DFT results

When trigonal PdAuAl2 (P-3m1) (lattice fixed to that of PdAuIn2) is calculated with HSE06, the density of states N(E) averaged over approximately E_F ± 0.2 eV is 0.372 states/eV per atom and the avg. Fermi velocity v_F is 9.976 10⁵ m/s.
We ran PBEsol on scheelite-type KTcO4 (I41/a) (biaxially strained by -1.6% in the (001) plane) and found that its minimum optical phonon frequency ω_min at the Γ point (imaginary modes negative) is 61.89 cm⁻¹, its average high-frequency dielectric constant is 2.860, its long-wavelength index of refraction (isotropic average) is 1.691 and its optical birefringence (extraordinary minus ordinary) is 0.048.
When Ga3Al4P6N (R3m) is calculated with r2SCAN, the formation enthalpy is -0.55 eV per atom.
We ran r2SCAN+D3(BJ) on orthorhombic CdSnZn2O4 (Imm2) (remark: doubtful: it includes the strain energy of another functional's geometry) and found that its formation enthalpy is -1.17 eV per atom.
When tetragonal CsFe2As2 (I4/mmm) is calculated with PET-OMat-S (machine-learned potential), the modulus of rigidity (Hill average) is 20.95 GPa, the E_VRH is 51.65 GPa, the C11 is 58.28 GPa, the C12 is 6.23 GPa, the C13 is 28.32 GPa and the C33 is 51.76 GPa.
We ran r2SCAN+rVV10 on monoclinic ordered SnSe0.5Te0.5 (Cm) (uniaxial strain ε = +1% along [100]) and found that its a-axis lattice constant is 12.09 Å, its cell length b is 4.320 Å, its lattice parameter c is 4.630 Å, its ρ is 6.098 g cm⁻³, its ⟨d_NN⟩ is 2.805 Å and its smallest first-neighbour distance of tellurium is 2.976 Å.
When monoclinic PbGeIn2F10 (C2) is calculated with HSE06+BSE, the n_BSE(589 nm) is 1.802.
When Ca2Au3P (R-3m) is calculated with PET-OMat-S (machine-learned potential), the C44 is 11.69 GPa, the ν_H is 0.401, the speed of sound (longitudinal, polycrystalline) is 3.323 km s⁻¹, the transverse elastic wave velocity in the polycrystal is 1.351 km s⁻¹ and the Debye temperature from elastic constants is 165.8 K.
When hexagonal La2PdNiSn2 (P-6m2) is calculated with PET-OMat-S (machine-learned potential) (remark: doubtful: it relaxed to a cell whose proportions differ from the given one's by over 8%; without LO-TO splitting), the ω_max(Γ) is 188 cm⁻¹.
We ran r2SCAN on monoclinic CuCdAlO3 (Cm) and found that its mean distance d_avg of the 4 nearest atoms from the O site is 2.042 Å.
When rhombohedral ordered In0.6Al0.4As (R3m) is calculated with PBEsol, the median energy of optical transitions is 3.616 eV.
We ran LC-ωPBE on rhombohedral BaP2HfO6 (R-3m) (lattice fixed to that of BaB2HfO6) (remark: doubtful: a control may not isolate what it is meant to, or may not be quite as described) and found that its computed smallest direct gap is 10.30 eV.